Calculated properties

r²SCAN run on LaCu2Sb2 [P4/nmm] finished: density = 7.71 g/cm³, energy above competing phases = 91 meV/atom, cohesive energy = 3.94 eV/atom, states at Fermi level = 0.27 per eV per atom
r²SCAN run on V2TaC [C2221] finished: density = 9.55 g/cm³, energy above competing phases = 87 meV/atom, cohesive energy = 6.64 eV/atom, states at Fermi level = 0.54 per eV per atom
r²SCAN run on Ba3Ag4Cd4 [Immm] finished: density = 6.93 g/cm³, energy above competing phases = 17 meV/atom, cohesive energy = 2.28 eV/atom, states at Fermi level = 0.51 per eV per atom
r2SCAN+rVV10 run on Zr3N4 [Pnma] finished: density = 6.34 g/cm³, energy above competing phases = -37 meV/atom, cohesive energy = 7.18 eV/atom [lab value: Zr3N4 (cubic (c-Zr3N4), I-43d): density = 7.15 g/cm³]
r2SCAN+rVV10 run on Bi2Mg3O [Cmcm] finished: density = 6.53 g/cm³, energy above competing phases = 152 meV/atom, cohesive energy = 3.26 eV/atom, states at Fermi level = 0.16 per eV per atom
r²SCAN run on NbZrN [P4/nmm] finished: density = 7.59 g/cm³, energy above competing phases = 41 meV/atom, states at Fermi level = 0.46 per eV per atom
r2SCAN+rVV10 run on Pb4Sb3 [R-3m] finished: density = 8.77 g/cm³, energy above competing phases = 11 meV/atom, cohesive energy = 3.00 eV/atom, states at Fermi level = 0.35 per eV per atom
r2SCAN+rVV10 run on Ir2Gd7Te2 [Imm2] finished: density = 9.59 g/cm³, energy above competing phases = -1 meV/atom, cohesive energy = 5.54 eV/atom, states at Fermi level = 0.59 per eV per atom
PBEsol run on Pb3Sc5 [P63/mcm] finished: density = 7.46 g/cm³, energy above competing phases = -71 meV/atom, states at Fermi level = 0.69 per eV per atom
r²SCAN run on SrBi2O6 [P-31m] finished: density = 6.91 g/cm³, energy above competing phases = 22 meV/atom, cohesive energy = 4.06 eV/atom
r²SCAN run on SnGeTe3 [P21/c] finished: density = 5.43 g/cm³, energy above competing phases = 37 meV/atom, cohesive energy = 2.91 eV/atom
r2SCAN+rVV10 run on BeHo5S4 [I4/m] finished: density = 7.75 g/cm³, energy above competing phases = 5 meV/atom, states at Fermi level = 0.29 per eV per atom
r²SCAN run on LiDy2Pd5 [I4/mmm] finished: density = 10.57 g/cm³, energy above competing phases = -25 meV/atom, states at Fermi level = 0.17 per eV per atom
HSE06 run on delafossite CuYO2 [R-3m] finished: density = 5.00 g/cm³, energy above competing phases = -16 meV/atom
r²SCAN run on InHgCuTe3 [I-42d] finished: density = 6.60 g/cm³, energy above competing phases = 2 meV/atom, cohesive energy = 2.57 eV/atom
r²SCAN run on CsCl-type RuSi [Pm-3m] finished: density = 8.67 g/cm³, energy above competing phases = 13 meV/atom, cohesive energy = 6.12 eV/atom, states at Fermi level = 0.12 per eV per atom [lab value: density = 8.5 g/cm³ (β, B2)]